Simulation summary

gaseous Ga(C3H9As)Br3 (C3H9As has SMILES C[As](C)C), from the crystal with space group P21/m, 2 formula units per primitive cell
functional: rev-vdW-DF2
dipole moment: 7.83 D
lowest harmonic wavenumber: 19 cm-1
mean Ga-Br bond length: 2.331 Å
mean Ga-As bond length: 2.497 Å